DFT results

Q: What does PBEsol on rescaled r²SCAN geometries give for a free-standing (0001) nanofilm (thickness 1.05 nm) of VSi2 in No. 180 (5 atomic layers, 300 K, current along [11-20]) (remark: not checked against measurements)?
A: The ballistic conductance per unit width G/W is 5.39 G₀/nm, the ballistic conductance per unit area is 0.397 ×10¹⁵ S/m², the ratio of ballistic conductance per cross-sectional area to that of the bulk is 0.921, the conductivity ratio σ/σ_bulk assuming equal, constant relaxation times is 0.918 and the relative contribution of the majority spin channel to the total ballistic conductance is 45 %.